With ωB97X-D3(BJ), we obtain for gaseous YCp2(SiH3)⁺ (doublet, rearranged, cation of: bis(cyclopentadienyl)(silyl)yttrium) a shortest Y-C distance of 2.548 Å and a Y-Si distance of 2.986 Å.